Calculated properties

According to MS0, Na2In2S3Se (C2) (remark: doubtful: it includes the strain energy of another functional's geometry) has a formation energy of -1.0 eV/atom.

According to HSE06, hexagonal Y₂Ni₂Te (P6̄m2, no. 187) (+2% biaxial strain in the (0001) plane, other dimensions held) has a lowest optical phonon at the zone centre (negative if imaginary) of 68.19 cm⁻¹.

According to HSE06, tetragonal Cu₃In₃SiSe₈ (P4̄, no. 81) has a density of 5.276 g/cm³, a mean distance to the nearest neighbour of 2.431 Å, a lattice constant a of 5.833 Å, a lattice constant c of 11.05 Å and a mean distance from the In site to its 4 nearest neighbours of 2.604 Å.

At the SevenNet-l3i5 (machine-learned potential) level, monoclinic CsRbZn₂I₆ (Cm, no. 8) shows a volume of 50 Å³/atom.